| Crystal | Space group | System | Functional | Remark | Result |
|---|---|---|---|---|---|
| Zn-Zr co-doped h-BN-like Al0.75Sc0.25N (2.08% Zn, 2.08% Zr of cation sites), constrained to be planar | - | unstressed, disorder represented by a single Al34Sc12ZrZnN48 quasirandom cell | HSE06 on r2SCAN+rVV10 geometries | this method missed its lab check | calculated band gap (counting any defect levels) 3.06 eV |
| zinc-blende InP | F-43m | C on P's site next to Se on P's site, charge 0, atom: C with 4 In at 2.20 to 2.24 Å, part of the defect | r2SCAN | - | Bader charge of C (ground state) -1.15 e |
| HF-aided water scission of the Si-O bond in Si(OH)3-OH, in the aqueous phase | - | associative pathway, 3 additional explicit waters, etchant concentration 1 mol/L | DLPNO-CCSD(T)/CBS//B3LYP-D4 plus ωB97M-V/SMD solvation | this method missed its lab check; the change with temperature is unreliable | log10 of the Eyring rate per bond in s⁻¹ (80 °C, 1 mol/L of etchant) -2.0 |
| Si(100)-2×1 fully terminated by H–Si–Si–H dimers | - | reaction Si-H* + Ga(NMe2)3 → Si-Ga(NMe2)2* + HNMe2 (ligand exchange on a hydrogen-ended surface), calculated in a cell of 1.18 square nanometers | HSE06-D3(BJ)//r2SCAN+rVV10 with a ωB97M-V cluster correction | not checked against measurements | activation barrier (from the adsorbed state) 0.86 eV; transition-state energy (relative to the separated reactants) 0.12 eV; reverse barrier (from the adsorbed products) 1.86 eV; overall barrier (largest rise from any state to a later one, desorption included) 0.99 eV |
| clean W(110) surface | - | one impact of a neutral 5 eV Cl atom, normal incidence, impact line 0.87 Å from a top W atom and 0.84 Å from another W atom 2.1 Å below the top, slab at 0 K, at peak force on the projectile | r2SCAN+rVV10 on r2SCAN geometries | not checked against measurements; one trajectory, not a mean | potential energy (relative to the slab at rest and the projectile far away) 2.08 eV |
| hydroxylated anatase TiO2(001), with 4.7 terminal OH per nm² | - | reaction OH* + H2S → SH* + H2O (surface group's replacement), 1.28 nm² cell | r2SCAN+rVV10 | not checked against measurements | adsorption energy before reaction (negative if bound) -0.46 eV; reaction energy (from the separated reactants to the separated products) 0.62 eV; reaction energy (from the separated reactants to the separated products, at the best site found) 0.46 eV; reaction energy (from the separated reactants to the adsorbed products, before desorption) -0.03 eV; desorption energy of the gaseous product 0.65 eV |
| P21/c HfO2 co-doped with 3.12% La on the cation sublattice and 1.56% H on the anion sublattice | - | unstressed, disorder represented by a single Hf31LaO63H quasirandom cell | HSE06 | not checked against measurements | calculated band gap (counting any defect levels) 5.75 eV |
| one adsorbed Os atom on an Pt(100) substrate | - | - | r2SCAN+rVV10 | this method missed its lab check on barriers; the adatom is metastable, as it's lower once it enters or rearranges the surface | hopping diffusion barrier in the easiest direction 1.611 eV; barrier for exchange with a surface atom 0.181 eV |
| Ar at the Cu(111)/TiN(111) coincidence interface with N-terminated TiN | - | one impurity atom per 0.66 nm², near-coincidence match of 4:3 surface cells, in-plane rotation 30°, misfit accommodated by straining TiN -2.4% and -2.4% | r2SCAN | this method missed its lab check; an idealized interface, with no sites tried inside the TiN | Rice-Wang change in the work of separation per solute atom (negative if embrittling) (solute on the Cu fracture surface) -5.27 eV; change in the work of separation per area (solute on the Cu fracture surface) -1.27 J/m² |
| amorphous mixed oxide of indium, gallium and zinc in the atomic proportions 2:3:1 | - | In atom (with a share of the trapped electrons; neighbours O at 2.08, 2.16, 2.16 and 2.51 Å; nearest metal Ga at 2.71 Å; 1.9 Å from the defect) at an O vacancy (charge 0; the missing O was bonded to 2 In and 2 Ga; nearest metals In at 1.9 Å, Ga at 1.9 Å, Ga at 2.4 Å, In at 2.4 Å and In at 3.6 Å) | r2SCAN | a learned potential made the glass | gain of s electrons in the atom's sphere (relative to the same atom without the defect) 0.12 |
| outward diffusion of N at the Si-terminated IrSi(011) surface | - | axes b < a < c, the most weakly bound atom of an adsorbed layer of 5.1 N atoms/nm² (4 per cell), with the others left on the surface, from its most stable site up to 2.15 Å deep to that on the surface | BEEF-vdW on rescaled rev-vdW-DF2 geometries | not checked against measurements; the layer reconstructs the surface, and other reconstructions may be lower; a whole plane shifted sideways, so it may depend on the slab's size; metastable, as a structure with another adatom moved lies lower; the saddle leads to a state with another adatom moved | overall barrier (without zero-point energy) 1.38 eV |
| a bilayer of PtSSe (S-Pt-Se from the bottom) on SnS2 with its upper layer shifted 5/12 of the cell's long diagonal from AbC CbA stacking | - | sites lettered from the bottom, anions in capitals, strained to a common lattice, AbC AcB is at 1/3 | r2SCAN+rVV10 | not checked against measurements | energy relative to AbC AcB stacking 9.50 meV per unit cell; interlayer spacing between the facing atomic planes 3.068 Å; electrostatic potential step (vacuum above minus below) 670.4 mV |
| adsorbed Al(CH2CHCH2)(C2H5)2 on Al-terminated Ni2Al3(10-11) | - | - | RPBE//rev-vdW-DF2 | the same calculation in rev-vdW-DF2 missed its lab check on binding energies | harmonic free energy of adsorption at 10 Pa (200 °C) 0.45 eV; harmonic free energy of adsorption at 10 Pa (300 °C) 0.75 eV; harmonic free energy of adsorption at 10 Pa (400 °C) 1.05 eV |
| oxygen vacancy near the a-Al2O3/a-SiO2 interface | - | 1.2 angstroms inside the Al2O3 (amorphous) from interface 1 | r2SCAN | one site in one model; a metastable level in HSE06; the glass itself may hold the carrier; the defect moves or rebonds away from this site; the same calculation in HSE06 missed its lab check | transition level above valence band of amorphous Al2O3 (0/-1) 4.19 eV; transition level above valence band of amorphous Al2O3 (-1/-2) 4.15 eV |
| quartz-type germanium oxide | - | oxygen–germanium divacancy, charge +1, spin 1/2, about C1 symmetry, nucleus: O with 1 O at 1.45 Å and 1 Ge at 1.81 Å, part of the defect, 2.82 Å from the atom with the most spin | HSE06 | - | principal ¹⁷O hyperfine value (smallest in size) -4.80 MHz; principal ¹⁷O hyperfine value (middle in size) -4.89 MHz; principal ¹⁷O hyperfine value (largest in size) -13.5 MHz; core-polarization part of the isotropic ¹⁷O hyperfine coupling 2.14 MHz |
| RuSi | Pm-3m | Cu migration by the vacancy mechanism, on Si's site, paired with a vacancy of Si | r2SCAN | - | Bader charge of Cu (in the lowest state) 0.20 e; magnetic moment of Cu (in the lowest state) 0 μB; relaxation volume (in the lowest state) -6.5 Å³; shortest Cu-Ru distance (in the lowest state) 2.56 Å; shortest Cu-Si distance (in the lowest state) 2.84 Å |
| organosilicate glass (SiCOH) with CH2 as a quarter of its bridges (modelled as Si32C16O48H32) | - | reaction Si-O + CH3OH → Si-OCH3 + H-O of one molecule with one Si-O bond, at one 1.64 Å bond picked for a low product, with the attacked Si bonded to 3 O and 1 C, and the leaving O to 2 Si at an angle of 135° to the bond, in the product | r2SCAN+rVV10 | the glass is a bond-switching model | Bader charge of the attacked Si 3.14 e; Bader charge of the leaving O -1.48 e; Bader charge of the molecule's O -1.39 e; Bader charge of the transferred H 0.67 e |
| WS2 | - | recoiling W atom, 2H polytype, bonded to 6 S, 150-atom cell at 0 K, at r2SCAN+rVV10's lattice, kicked about 3° off [10-10], 65° from pointing at a bonded neighbour, on a line that passes 1.4 Å from the W atom 2.8 Å ahead, one trajectory after a recoil of 35.7 eV | r2SCAN molecular dynamics | - | kinetic energy of the struck atom (at 96.46 fs) 0.32 eV; kinetic energy of the struck atom (at 144.02 fs) 0.24 eV; kinetic energy of the struck atom (at 213.03 fs) 0.65 eV; kinetic energy of the struck atom (at 317.05 fs) 1.82 eV; kinetic energy of the struck atom (at 470.63 fs) 0.90 eV; kinetic energy of the struck atom (at 707.81 fs) 0.36 eV |
| monoclinic ordered Ga0.125Al0.875N | Cm | Au substituting for Ga, alloy with an ordered atomic arrangement | r2SCAN with HSE06 band edges | such peaks were too low in GaN | emission peak if radiative (hole capture at charge -2) 2.32 eV |
| Ga2O3 in the amorphous state | - | Ga atom (bonded to 4 O; 2.52 Å from the defect) at interstitial H (charge +1; as a hydroxyl; nearest metals Ga at 2.3 Å, Ga at 2.3 Å, Ga at 2.5 Å, Ga at 2.5 Å and Ga at 3.1 Å) | HSE06 on r2SCAN geometries | such values missed their lab check; a learned potential made the glass | quadrupole coupling C_Q of ⁷¹Ga 6.8 MHz |
| non-crystalline In-Zn oxide of metal composition In:Zn = 2:1 | - | O atom (bonded to 4 In; 3.61 Å from the defect) at an O vacancy holding one H (charge +1; as H on metal; the missing O was bonded to 3 In and 1 Zn; nearest metals In at 2.3 Å, In at 2.4 Å, In at 2.4 Å, Zn at 2.7 Å and In at 2.9 Å) | r2SCAN | not checked against measurements; a learned potential made the glass; the structure isn't a minimum in HSE06; includes a lasting rearrangement of the glass; without the cell's charged background, about 0.2 eV higher per unit of positive charge; with the core hole its sign may differ | initial-state O 1s binding-energy shift (relative to its element's mean in the defect-free film) -0.03 eV; initial-state O 1s binding-energy shift (relative to the same atom without the defect) 0.14 eV |
| monoclinic HfO2(001) between Ti3AlC(001) electrodes | - | Ti atom (bonded to 2 C at 2.02 Å, 1 F at 2.14 Å and 2 Al at 2.77 to 2.88 Å; bonded to the added F; 2.1 Å into the electrode from the electrode's other outer plane) at interstitial F (4.1 Å into the electrode from the electrode's outer plane) in a stack | PBEsol ΔSCF on r2SCAN geometries | atoms' shifts narrowly missed their lab check; one small model of the interface; the stack's own moments are left out | core-level Ti 2p binding-energy shift (relative to the same atom without the defect) 0.23 eV; initial-state part of the Ti 2p shift (relative to the same atom without the defect) 0.28 eV; final-state (screening) part of the Ti 2p shift (relative to the same atom without the defect) -0.05 eV |
| wurtzite AlN | P63mc | Ti on Al's site next to interstitial H, charge +1, spin 1/2, about Cs symmetry, nucleus: H with 1 N at 1.03 Å, part of the defect, 3.16 Å from the atom with the most spin | PBEsol on HSE06 geometries | this charge is never the stable one | isotropic ¹H hyperfine coupling a -7.66 MHz; axial ¹H hyperfine coupling b (A∥ = a + 2b) 2.18 MHz; net spin on the atom (in its Voronoi cell) 0.010 electrons |
| reaction Rh(EtCp)(cod)* → Rh(cyclo[C(CHCH3)CHCHCHCH])(cod)* + H* on Rh(111) precovered with 5.7 CO per nm² | - | 1.57 nm² cell, cod: 1,5-cyclooctadiene | harmonic transition-state theory on optB88-vdW//rev-vdW-DF2 | the same calculation in rev-vdW-DF2 missed its lab check on clean surfaces' barriers; any barrier to entering the layer is left out; may be too fast, as any rise to the separated fragments isn't counted | log10 of the reaction probability per collision from the gas (300 °C, if the layer doesn't block it) 0.0 |
| GaN(0001) with an overlayer of Al2O3 | - | O vacancy with added 2 H (charge +4; 1.7 Å into the amorphous Al2O3 from the interface at the Ga face (0001) of GaN; nearest its centre are O at 1.0 Å, Al at 1.4 Å and H at 2.0 Å) in a stack | PBEsol on HSE06 geometries | atoms' shifts narrowly missed their lab check; one small model of the interface; the glass has partly ordered; includes a wider rearrangement of the stack; the passivant doesn't stay bonded at the defect | initial-state O 1s binding-energy shift caused by the defect (one atom 2.7 Å from the defect's centre) 1.36 eV; initial-state O 1s binding-energy shift caused by the defect (one atom 2.9 Å from the defect's centre) 2.03 eV; initial-state Ga 2p binding-energy shift caused by the defect (one atom 3.2 Å from the defect's centre) 2.16 eV; initial-state O 1s binding-energy shift caused by the defect (one atom 3.3 Å from the defect's centre) 1.50 eV; initial-state N 1s binding-energy shift caused by the defect (one atom 3.6 Å from the defect's centre) 1.70 eV; initial-state Ga 2p binding-energy shift caused by the defect (one atom 3.6 Å from the defect's centre) 1.49 eV |
| amorphous InGaZnO4 | - | O atom (neighbours Zn at 1.95 Å (which has 4 O), Zn at 1.98 Å (3 O), In at 2.08 Å (5 O), Zn at 2.23 Å (5 O); 2.74 Å from the defect) at an O vacancy with one H 4.2 Å away (charge -1; as H on metal; the missing O was bonded to 2 In, 1 Ga and 1 Zn; the metals nearest to the vacant site are In at 1.6 Å, In at 2.0 Å, Zn at 2.2 Å, Ga at 3.3 Å and Ga at 3.4 Å) | HSE06 on r2SCAN geometries | such values missed their lab check; a learned potential made the glass; metals trap two of the electrons, and in HSE06 such forms are almost never as stable as charge +1 | quadrupole coupling C_Q of ¹⁷O 2.34 MHz; field-gradient asymmetry η 0.78 |
| perovskite BaZrO3 with 1 Zr for Ba and 1 Ba vacancy in 8 formula units | - | lowest arrangement found, stress-free, space group Pmm2 | PBEsol | not checked against measurements | calculated band gap 3.35 eV |
| tetragonal zirconium trialuminide (Al3Zr) | I4/mmm | missing Zr atom paired with N in an interstitial position, D0_23 structure | RPBE | not checked against measurements | formation energy relative to that of N's most stable site (extreme Al-rich limit, where a native defect costs no energy) 0.00 eV; formation energy relative to that of N's most stable site (extreme Zr-rich limit, where a native defect costs no energy) 1.72 eV; formation energy relative to that of N's most stable site (chemical potentials midway between their two extremes) 0.50 eV |
| ordinary Si-O bond near the o-phase HfO2(100)/a-SiO2 interface | - | 0.6 Å into the amorphous SiO2 from interface 1, total charge 0, reaction: Si-O + H2 → Si-H + H-O | r2SCAN+rVV10 | one path at one site in one model; may include a change elsewhere in the stack; not checked against measurements | forward barrier 2.85 eV; reverse barrier 0.56 eV; reaction energy (final less initial state) 2.29 eV |
| bixbyite indium sesquioxide | - | Os substituting for In, charge +3, spin 1, on the In site with 6 O at a mean 2.19 Å, about C2 symmetry, nucleus: In with 6 O at 2.10 to 2.38 Å, 3.92 Å from the atom with the most spin, mean of 2 alike | HSE06 | - | quadrupole coupling eQVzz/h of ¹¹⁵In -176 MHz; field-gradient asymmetry η 0.88; net spin on the atom (in its Voronoi cell) 0.001 electrons |
| cubic Y2O3 | Ia-3 | Si on Y's site next to interstitial H, charge +2, C1 symmetry, local vibrational mode: the 3rd highest of 7, a bend or wag of H across its bond to O | RPBE at r2SCAN's lattice | - | harmonic wavenumber 897 cm-1 |
| ZrN | Fm-3m | dissolved Nb, rich limits set by the pure elements or spontaneous vacancies, ignoring other compounds | PBEsol on r2SCAN geometries | not checked against measurements | equilibrium activation energy of diffusion as an interstitial, from its most stable site (Zr-rich) 10.29 eV; equilibrium activation energy of diffusion as an interstitial, from its most stable site (N-rich) 13.27 eV |